Computed values

When Pt incorporated on the Mo sublattice in α-MoTe2 is calculated with HSE06, the maximum stable charge state, q_max is 1 e. We ran r2SCAN+rVV10 on an unsupported 5-cation-layer ZrO2 (111) slab cleaved from the cubic Fm-3m phase (+3% biaxial strain, clean surfaces, symmetry-constrained) (remark: not checked against measurements) and found that its in-plane normal stress of the equally strained bulk along the 7.40 Å lattice vector (positive in tension) is 8.56 GPa, its in-plane stress perpendicular to the 7.40 Å cell edge in the bulk crystal at the same strain (tensile positive) is 8.57 GPa and its abs(σxy) of the bulk at equal strain (x ∥ 7.40 Å cell edge, xy = film plane) is 0.01 GPa. When MoO2I2 on the (321) surface of molybdenum precovered with 5.4 iodine atoms per nm² (supercell area of 1.11 nm²) is calculated with rev-vdW-DF2 (remark: this method missed its lab check on clean surfaces; the layer rearranges into a higher form than its reference, and a lower one may exist), the adsorbate binding energy (negative = attractive) is -4.10 eV. We ran transition-state theory on rev-vdW-DF2//r2SCAN+rVV10 on the etch step CF3I(g) → CF3 (on 1 O and 1 Ti) + I (on 1 Ti), with the surface's Ti-O parted (CF3I breaking its C-I bond) on bare anatase TiO2(001) (1.28 nm² cell) (remark: not checked against measurements; the surface is metastable, as it has a lower form) and found that its log10 of the rate per empty site in s⁻¹ for gas-phase reactant at 1 Torr crossing the barrier at 250 °C is -8.7, its log10 of the rate per empty site in s⁻¹ for gas-phase reactant at 1 Torr crossing the barrier at 600 °C is -4.4, its log10 k_ads→TS (s⁻¹) at 25 °C, adsorbed state as reactant is -16.8, its log10 k_ads→TS (s⁻¹) at 250 °C, adsorbed state as reactant is -4.1 and its log10 k_ads→TS (s⁻¹) at 600 °C, adsorbed state as reactant is 2.6. We ran r2SCAN on Sb-site-doped InSb (F-43m) with 4.5×10²⁰ Se atoms per cm³ (3.12% of that sublattice) (neutral dopants in a periodic supercell, lattice constants fixed at the undoped r2SCAN+rVV10 values, without SOC) (remark: the same calculation in HSE06 missed its lab check) and found that its Burstein–Moss shift of the undoped host at the same electron concentration in the rigid-band approximation is 1.016 eV, its optical effective mass m*_opt from rigidly filling the undoped host's conduction band with as many electrons is 0.181 m_0 and its bare plasma energy for the same number of electrons in the rigid bands of the undoped host is 1.86 eV. When the complex formed by Sn incorporated on the In sublattice and antisite P on the In sublattice in cubic InP (F-43m) (lowest-energy configuration for each charge state) is calculated with HSE06 (remark: the pair may not be bound), the relaxation volume for q = +2, EF at the VBM is -7.6 Å^3, the Ω_rel for q = +2 with EF at the conduction-band minimum is 20.8 Å^3, the min. slope of formation energy vs. (001) biaxial tensile strain across orientational variants of the defect, q = +2, EF = VBM is 16 meV/%, the max. slope of formation energy vs. (001) biaxial tensile strain across orientational variants of the defect, q = +2, EF = VBM is 38 meV/%, the rate of change of the formation energy with uniaxial-stress tensile strain along [110], q = +2, Fermi energy at the valence band edge, lowest value over orientations is -30 meV/% and the maximum strain derivative of the defect formation energy over orientations, uniaxial tension along [110], charge state +2, Fermi level at the VBM is 47 meV/%. We ran DD-RSH-CAM on Ce incorporated on the Al sublattice in InAl7N8 (Cm) (alloy with ordered site occupancy, 2a crystallographic site with 4 adjacent nitrogen atoms, 1.91 Å away on average) (remark: not checked against measurements) and found that its full width at half maximum of the emission band at 300 K for hole capture at charge 0 is 0.65 eV. When a Ge atom (bonded to 2 Si at 2.40 Å and 2 Ge at 2.43 to 2.44 Å; 3.9 Å from the defect's centre; 4.9 Å into the Si0.5Ge0.5 from the interface) at a Si vacancy (charge 0; 2.1 Å into the Si0.5Ge0.5 from the interface) in a stack of coherent Si0.5Ge0.5/Si(001) heterostructure with Si0.5Ge0.5 strained to the substrate is calculated with HSE06 ΔSCF (remark: atoms' shifts narrowly missed their lab check; one small model of the interface), the Ge 2p chemical shift relative to the same atom in the absence of the defect is -0.10 eV. When NH2 adsorption on fluorinated bixbyite In2O3(111), F coverage 10.1 nm⁻² (associative (non-dissociative) adsorption at 0.56 nm⁻²) is calculated with r2SCAN+rVV10 (remark: not checked against measurements; a self-trapped state could be lower; the gap nearly closes, so it's sensitive to the cell and method; one of several forms of this termination; a bond of the surface opens), the electronic adsorption energy ΔE_ads, exothermic negative is -1.28 eV. We ran r2SCAN on r2SCAN+rVV10 geometries on intact adsorbed HCOOH on bare Cu(100) (coverage 0.99 per nm²) and found that its adsorbate-modified work function is 4.01 eV. When a C atom (bonded to 3 H and N; one of 6 alike) of intact adsorbed ZrCp(NMe2)3 on monoclinic HfO2(-111) fluorinated to 18.3 F atoms/nm² (adsorbate coverage of 0.76 per nm²) is calculated with r2SCAN on r2SCAN+rVV10 geometries (remark: the surface is metastable, as it has a lower form; partly dissociated, with a bond stretched by over 18%; a bond of the surface opens), the C Bader charge (ground state) is 0.29 e, the Bader charge of C with the core hole (hole charge included) is -0.80 e, the number of electrons gained by the adsorbate on core-hole formation from Bader analysis, which overestimates the charge transfer is 0.14 and the initial-state C 1s CLS range over like atoms (max − min) is 0.78 eV. When Se-site-doped 2H-WSe2 (P63/mmc) with an atomic ratio F/(Se + F) of 2.08% (6.7×10²⁰ cm⁻³) (bulk layered crystal, periodic array of neutral dopants, at the undoped r2SCAN+rVV10 lattice, site symmetry m) is calculated with r2SCAN+rVV10 (remark: not checked against measurements; another form is close in energy, and other methods may prefer it), the average relative change in lattice parameter for an unconstrained cell is -0.112 %, the lattice strain Δc/c₀ at zero stress is 0.002 %, the basal-plane strain upon cell relaxation is -0.170 %, the linear lattice strain per unit dopant concentration is -1.67 Å^3 and the computed band gap change due to dopant-induced lattice strain alone is 0.002 eV. We ran harmonic transition-state theory on optB88-vdW//rev-vdW-DF2 on CO2* → CO* + O* on Ni/Si-terminated NiSi(111) with 8.6 CO/nm² preadsorbed (supercell area of 1.16 nm²) (remark: the same calculation in rev-vdW-DF2 missed its lab check on clean surfaces' barriers; any barrier to entering the layer is left out) and found that its decadic logarithm of the reactive sticking coefficient at 300 °C in the absence of blocking by the layer is -3.0. We ran CCSD(T)//ωB97X-D3(BJ) on the gas-phase dissociative electron attachment e⁻ + Ni(CO)2(NCMe) → Ni(CO)2⁻ + MeCN (NCMe: acetonitrile) (remark: not checked against measurements; some of this molecule's thresholds have a large triples correction; spin-contaminated) and found that its thermochemical threshold at 0 K is 0.72 eV. When the band of the O-H stretch of weakly hydrogen-bonded OH bonded to Si (mixed with the O-H stretch of weakly hydrogen-bonded OH bonded to La and Si; one mode per cell) at the reacting site after the step La-O-H* + Hf(NMe2)4 → La-O-Hf(NMe2)3* + HNMe2 (earlier: LaCp3 binds at O-H and loses Cp as CpH, then H2O replaces the grafted group's Cp with OH, releasing CpH (twice)) on α-cristobalite SiO2(101) with 4.9 single silanols per nm² (1.6 nm² cell) is calculated with rev-vdW-DF2 (remark: such values missed their lab check in r2SCAN+rVV10; other bonds also changed, which the equation doesn't show; the product may have lower forms), the harmonic vibrational wavenumber ν̃ is 3540 cm⁻¹. When an O atom (bonded to 2 In and 2 Zn; 2.86 Å from the defect) at an O vacancy holding two H (charge +2; as one H on metal and a hydroxyl; the missing O was bonded to 2 In and 2 Zn; nearest metals Zn at 1.9 Å, In at 2.4 Å, Zn at 2.7 Å, In at 2.7 Å and Zn at 3.1 Å) in amorphous In-Zn-O with In:Zn = 1:2 is calculated with r2SCAN (remark: such values missed their lab check; a learned potential made the glass), the ¹⁷O quadrupolar coupling constant C_Q is 3.35 MHz and the electric field gradient asymmetry parameter is 0.27. We ran rev-vdW-DF2 on SiH3CH3 adsorbed on Si-terminated C54-TiSi2(111) precovered with 3.9 (Cp) per nm² (supercell area of 1.82 nm²) (remark: the layer has a lower arrangement that the search missed) and found that its q_Bader(ads) is 0.00 e, its work function change upon adsorption, ΔΦ is -0.05 eV and its upper end of the adsorbate's harmonic vibrational spectrum is 3030 cm⁻¹. We ran optB88-vdW//rev-vdW-DF2 on CHCHC/Rh(100) (remark: the same calculation in rev-vdW-DF2 missed its lab check) and found that its formation energy with CH4(g) and H2(g) as reference states is 3.07 eV. We ran r2SCAN-D4/SMD//B3LYP-D4 on W–N bond scission in WO2(OH)-NHWO2OH (oxidized W nitride surface cluster) by aqueous H2O2 with retention of the O–O bond (extra explicit waters: 3, etchant: 1 M, path: new group binds to the metal first) (remark: this method missed its lab check; the metal has fewer neighbors than in many solids, so may react far more easily than its film; the metal may hold too few waters; ωB97M-V's barriers on metals are below measured ones; forms with a further bridge, which can be much lower, were left out) and found that its maximum Gibbs energy rise from the reactants or any on- or off-path minimum to a later transition state at 25 °C is 26.9 kJ mol⁻¹ and its log10 k (Eyring, per bond, k in s⁻¹, 25 °C, 1 M etchant) is 8.1. When the conversion of adsorbed HCOOH to adsorbed HCOO plus adsorbed hydrogen on Ru(10-15) covered beforehand by 1.2 DMPD per nm² (1.69 nm² cell, dmpd: 2,4-dimethylpentadienyl) is calculated with RPBE//rev-vdW-DF2, the forward barrier Ea,fwd, referenced to the adsorbed reactant is 0.21 eV and the ETS − E(separately adsorbed products) is 1.59 eV. We ran RPBE on the Ti_Si substitution at the CSL Σ5 (310)[001] symmetric tilt boundary in CaF2-structured NiSi2 (Γ = 1/0.92 atoms/nm²) (remark: not checked against measurements; may depend strongly on the coverage; the fracture surfaces are metastable; the cut leaves faces that lie above the crystal's plain ones) and found that its Δ(2γ_int) per solute atom in the Rice-Wang model, solute at its most stable site on either fracture surface (negative = embrittling) is 0.91 eV. When HCl adsorbed on Si-terminated TaSi2(10-12) precovered with 9.2 Cl per nm² (supercell area of 1.53 nm²) is calculated with rev-vdW-DF2 (remark: the surface itself rearranges; the layer has a lower arrangement that the search missed; may include a further rebuilding of the surface; the layer is metastable), the q_Bader(ads) is -0.01 e, the work function change upon adsorption, ΔΦ is 0.16 eV and the upper end of the adsorbate's harmonic vibrational spectrum is 2723 cm⁻¹. We ran G0W0@ωB97X-D3(BJ)//ωB97X-D3(BJ) on gaseous RuClBr (name: bromochlororuthenium) (remark: not checked against measurements) and found that its ionisation energy of occupied level 13, counted from the highest, degenerate levels grouped is 23.8 eV and its ionisation energy of occupied level 14, counted from the highest, degenerate levels grouped is 24.6 eV. When the reaction HfI4* + H* → HfI3* + HI* on Hf/N-terminated HfN(100) is calculated with harmonic transition-state theory on RPBE//rev-vdW-DF2 (remark: freeing the products takes more than this barrier; a reactant or product has no intact minimum), the log10 of the forward rate constant in site⁻¹ s⁻¹ at 200 °C and unit coverages is -13.7, the log10 of the forward rate constant in site⁻¹ s⁻¹ at 300 °C and unit coverages is -8.9 and the log10 of the forward rate constant in site⁻¹ s⁻¹ at 400 °C and unit coverages is -5.5. We ran B3LYP-D4/C-PCM on the aqueous cleavage of the Sn-O bond of Sn(CH3)2(OH)-OSn(OH)2CH3 (a cluster model of a tin-oxo resist) by HF with H3O⁺ (extra explicit H2O: 3, etchant: 1 mol/L, preassociated, pathway: metal binds incoming ligand first) (remark: this method missed its lab check; a lower path may exist; the metal has fewer neighbors than in many solids, so may react far more easily than its film; the metal may hold too few waters; ωB97M-V's barriers on metals are below measured ones; forms with a further bridge, which can be much lower, were left out) and found that its free-energy increase ΔG at 25 °C between the two states identified by ωB97M-V as setting the barrier is 49.9 kJ mol⁻¹. When the gas-phase reaction MoO2(acac)2 + cyclo[NHSiH2NHSiH2] → MoO(cyclo[NSiH2NHSiH2])(acac)2(OH) (second reactant: a molecular model of a silazane ring of two Si; surface modeled: silicon nitride; acac: acetylacetonate) is calculated with transition-state theory with Eckart tunneling on ωB97M-V//ωB97X-D3(BJ) (remark: not checked against measurements; a structure keeps a stray imaginary mode), the log10 k_HPL at 100 °C (k in cm³/molecule/s) is -33.4, the log10 k_HPL at 200 °C (k in cm³/molecule/s) is -30.0, the log10 k_HPL at 300 °C (k in cm³/molecule/s) is -27.6 and the log10 k_HPL at 400 °C (k in cm³/molecule/s) is -25.9. We ran r2SCAN+rVV10 on Y adatom on free-standing 1H-MoSe2 monolayer with a MoSe_3 vacancy cut from the upper face, one Mo removed with three of its Se neighbours (TS for passing through the sheet) and found that its height above the mid-plane of the sheet is -0.66 Å, its Bader charge on the Y atom is 1.71 e, its atomic moment of yttrium by Hirshfeld analysis is 0.23 μ_B, its total magnetic moment is 3 μ_B, its r_min(Y–Se) is 2.67 Å and its r_min(Y–Mo) is 3.10 Å. We ran RPBE//rev-vdW-DF2 on the surface reaction SiH3Cl_ad → SiH3_ad + Cl_ad on Si-terminated NbSi2(10-12) in the presence of 16.3 coadsorbed F per nm² (supercell area of 1.53 nm²) (remark: the layer has a lower arrangement that the search missed; the barrier may be too high, as the path starts above the reactants' lowest state; the saddle has no imaginary mode on a rigid slab; the surface itself rearranges; the layer rearranges into a higher form than its reference, and a lower one may exist; may include a further rebuilding of the surface; it binds differently on the clean surface) and found that its difference in gas-referenced transition-state energy between the covered and clean surfaces (covered − clean) is 4.67 eV. When the complex formed by the H interstitial and Ti incorporated on the Al sublattice in wurtzite AlN (P6_3mc) (N↑ − N↓ equivalent to 0 μB at q = 0 and 1 μB at q = -1) is calculated with HSE06 (remark: such barriers missed their lab check, and real ones can be far lower), the height of the crossing point above the initial-state minimum in the configuration coordinate diagram, electron capture at q = 0 is 0.16 eV and the Eb (Marcus), electron capture, q = 0 is 0.15 eV. We ran HSE06-D3//r2SCAN+rVV10 on CF2 adsorbed on bare Si(111), with adatoms and rest atoms (2×2) (coverage 0.65 per nm², reacted: split into CF (on Si) and F (on Si), 1 C-F bond opened) (remark: the same calculation in r2SCAN+rVV10 missed its lab check; other products may be lower) and found that its E_ads for reactive adsorption from the gas phase (negative if exothermic) is -3.80 eV. We ran r2SCAN+rVV10 on tetragonal SrTiO3(001) with a TiO2 top layer, initially bare, after 0.8 HBr per nm² are adsorbed (1.21 nm² supercell) and found that its Q_Bader (mean) of added Br bound to 1 Ti is -0.59 e and its mean Br-Ti bond distance for added Br coordinated to 1 Ti is 2.419 Å. When an O atom (of a hydroxyl; neighbours Zn at 2.03 Å (which has 3 O), In at 2.23 Å (6 O); H at 0.985 Å; 0.98 Å from the defect) at interstitial H (charge +1; as a hydroxyl; nearest metals Zn at 2.4 Å, In at 2.6 Å, Zn at 2.8 Å, Ga at 3.2 Å and Ga at 3.4 Å) in amorphous indium gallium zinc oxide with an atomic ratio of In:Ga:Zn = 3:2:1 (smeared by 1 eV, energy axis anchored to the peak position measured for ZnO) is calculated with LAK with a full core hole on r2SCAN geometries (remark: not checked against measurements; a learned potential made the glass), the cross section at the 1st of 3 maxima in the O K-edge NEXAFS spectrum is 0.91 Mb, the σ_abs at O K-edge peak 2 of 3 is 1.07 Mb and the O K-edge absorption cross section at the 3rd of 3 peaks is 0.38 Mb.